Simulation summary

When Mg4CdS5 (space group P3m1) is calculated with r2SCAN+rVV10, the shear modulus is 19 GPa and the Young's modulus is 52 GPa.

When MgMoO4 (space group P-1) (spin-restricted) is calculated with r²SCAN, the density is 4.70 g/cm³ and the cohesive energy is 5.59 eV/atom.